## orthorhombic ZrTiN2 (#65), neutral missing zirconium atom (v_Zr) (site 1 of 2), 32-atom supercell, referenced to the pure elements
LDA results
remark: doubtful: it includes the strain energy of another functional's geometry
formation energy: 4.03 eV